With an optimally tuned hybrid (PBE-based, with a spin-orbit correction), we obtain for PbBe4TiO7 [F-43m, cubic] a computed excess of the least direct gap over the band gap, by the optimally tuned hybrid of 0.05 eV.